1. KNbO3 (P4mm), Cr substituting for Nb, 25% Cr: Hartree-Fock net μ_spin per cell 1 μB, largest atomic spin magnetic moment 1.784 μB
2. Ba2ZnIn, (110) film, about 14 Å thick, with Y for the outermost Ba: HSE03 (remark: doubtful) density of states within about 0.2 eV of the Fermi energy 0.517 states/eV per atom
3. Mn2FePdNi8 (Amm2), neutral H interstitial, 24-atom cell, from the pure elements: PET-OMat-S (machine-learned potential) E_form 0.13 eV
4. Zr2Ta2MoC5 (Cm), Sn substituting for Ta (site 1 of 2), 1 in 6: r2SCAN cell parameter a 5.592 Å, cell length b 3.228 Å, lattice parameter c 13.22 Å, ⟨d_NN⟩ (dopant site, 6-fold coordination) 2.300 Å, change in average atomic volume 1.347 %